InSbSe3 in R3m, rhombohedral, +0.75% biaxial strain parallel to (0001); LDA; hole eff. mass (directional harmonic avg.) 0.281 m₀; energy difference ΔE with respect to the unstrained lattice 0.802 meV per atom; direction-averaged in-plane stress σip (positive for tension) 0.711 GPa
ordered Ti0.5Zr0.5O2 in R-3m, rhombohedral, at a pressure of 20 GPa; r2SCAN; hole eff. mass (directional harmonic avg.) 0.732 m₀
CaCd2P2 in P-3m1, at 6 GPa; PBE+D3(BJ); hole eff. mass (directional harmonic avg.) 0.201 m₀
GaAlB2N4 in P1, P1 order with 58% unlike pairs; PBEsol; hole eff. mass (directional harmonic avg.) 2.027 m₀; energy relative to the Cm ordering with 54% unlike pairs -39.73 meV per atom
ferroelectric LiNbO3 in R3c, rhombohedral; r2SCAN; hole eff. mass (directional harmonic avg.) 1.806 m₀
Cs2FBr in P4/mbm, tetragonal; vdW-DF-C09; hole eff. mass (directional harmonic avg.) 0.969 m₀; polycrystalline shear modulus in the Voigt-Reuss-Hill approximation 10.17 GPa; E_VRH 26.36 GPa; elastic modulus C11 33.42 GPa; elastic modulus C12 14.65 GPa
Pb2ZrTiO6 in P4mm, tetragonal, -3% biaxial strain parallel to (100); PBEsol; hole eff. mass (directional harmonic avg.) 0.491 m₀; energy difference ΔE with respect to the unstrained lattice 18.26 meV per atom; direction-averaged in-plane stress σip (positive for tension) -7.318 GPa
Ba2TiSnO6 in Amm2, orthorhombic, under uniaxial strain of +0.8% in the [001] direction; PBEsol+U (remark: doubtful); hole eff. mass (directional harmonic avg.) 1.093 m₀
ScGa2In3N6 in C2/m, monoclinic, +3% strain along [001], no Poisson relaxation; PBEsol (remark: doubtful); hole eff. mass (directional harmonic avg.) 0.609 m₀
GeSi2N4 in Pm, monoclinic, +3% biaxial strain parallel to (001); PBEsol; hole eff. mass (directional harmonic avg.) 1.078 m₀; energy difference ΔE with respect to the unstrained lattice 24.10 meV per atom; direction-averaged in-plane stress σip (positive for tension) 11.43 GPa
Sr2BiNbO6 in Pmm2, orthorhombic; PBE (remark: doubtful); hole eff. mass (directional harmonic avg.) 1.131 m₀
ordered Sc0.5In0.5N in Cmmm, orthorhombic; PBE; hole eff. mass (directional harmonic avg.) 0.481 m₀
LiInO2 in I41/amd, +3% biaxial strain in the (001) plane, other dimensions held; PBEsol (remark: doubtful); hole eff. mass (directional harmonic avg.) 1.450 m₀
Ag2AlBZrO6 in R3m, rhombohedral; SCAN; hole eff. mass (directional harmonic avg.) 3.181 m₀
ordered W0.25Mo0.75S2 in P-6m2, hexagonal, +1% biaxial strain parallel to (0001); optB88-vdW; hole eff. mass (directional harmonic avg.) 0.682 m₀
ordered Hf0.75Zr0.25Se2 in C2/m, monoclinic, +1% biaxial strain parallel to (100); PBE; hole eff. mass (directional harmonic avg.) 0.515 m₀
ordered In0.25Ga0.75P in R3m, rhombohedral, +0.8% biaxial strain parallel to (11-20); PBEsol; hole eff. mass (directional harmonic avg.) 0.217 m₀; energy difference ΔE with respect to the unstrained lattice 1.313 meV per atom; direction-averaged in-plane stress σip (positive for tension) 1.329 GPa
ordered Sn0.5Ge0.5N in Ima2, orthorhombic, (010) biaxial strain, ε∥ = +3%, ε⊥ = 0; PBEsol; hole eff. mass (directional harmonic avg.) 0.713 m₀
GaAl2P3 in I-4m2, tetragonal, -1% biaxial strain parallel to (100); rSCAN; hole eff. mass (directional harmonic avg.) 0.346 m₀; energy difference ΔE with respect to the unstrained lattice 2.590 meV per atom; direction-averaged in-plane stress σip (positive for tension) -1.959 GPa
Sc3Y2Al3N8 in Cm, monoclinic; GLLB-SC; hole eff. mass (directional harmonic avg.) 0.851 m₀
CaZnPI in R3m, rhombohedral; PBE (remark: doubtful); hole eff. mass (directional harmonic avg.) 0.288 m₀
Zn2GeP2I2 in C2, monoclinic; PBE; hole eff. mass (directional harmonic avg.) 0.714 m₀
LaLuTaNbO8 in P2, monoclinic, (010) biaxial strain, ε∥ = +2%, ε⊥ = 0; r2SCAN; hole eff. mass (directional harmonic avg.) 2.143 m₀; energy difference ΔE with respect to the unstrained lattice 11.94 meV per atom; direction-averaged in-plane stress σip (positive for tension) 7.658 GPa
AlB2N3 in Cm, monoclinic, -1.2% biaxial strain parallel to (001); LDA; hole eff. mass (directional harmonic avg.) 1.034 m₀; energy difference ΔE with respect to the unstrained lattice 4.832 meV per atom; direction-averaged in-plane stress σip (positive for tension) -7.160 GPa